Simulation summary

Formula	Space group	Functional	CIE 1976 lightness	Colour parameter a*	CIELAB yellow-blue coordinate b*	C*
tetragonal Al6GaZn	P4/mmm	DFT-r2SCAN	95	-1	-1	1
tetragonal InRh5Sr2B2	P4/mbm	DFT-r2SCAN	73	1	6	6
cubic Ag6Mg2Ca3	Im-3m	DFT-r2SCAN	89	2	3	4
monoclinic RhTa3Ti2	C2/m	DFT-r2SCAN	82	0.00	6	6
cubic ZnPtY4	F-43m	DFT-r2SCAN	80	-2	-4	4
ThNiAl	P-62m	DFT-r2SCAN	80	4	0.00	4
rhombohedral GaZn8Cu6	R-3	DFT-r2SCAN	86	-3	11	12
orthorhombic AlPd2Ba	Pmmn	DFT-r2SCAN	79	4	12	12
orthorhombic Rh3LaSi2	Imma	DFT-r2SCAN	77	-2	8	8
tetragonal Sn4AuRh	P4/mmm	DFT-r2SCAN	83	-1	8	8
tetragonal PtPd4Sb2	P4/mmm	DFT-r2SCAN	81	2	3	3
Sc3RuIr2	P-3m1	DFT-r2SCAN	74	7	13	14
tetragonal Ag2Cs2Cl5	P4/mmm	r2SCAN+rVV10	29	9	8	12
CrRh2Pd	P4/mmm	DFT-r2SCAN	87	1	3	3
tetragonal ZnRhZr2	P4/mmm	DFT-r2SCAN	80	-3	11	12
rhombohedral Sc8AsSe4S3	R-3m	DFT-r2SCAN	64	17	29	34